Calculated properties

- Ba$_{2}$SbAsO$_{6}$ (Fm$\bar{3}$m): r2SCAN+rVV10 (remark: doubtful: the cell and its end members may not have kept one structure) energy of mixing from BaSbO3 and BaAsO3 in the R-3 structure 7.482 meV/atom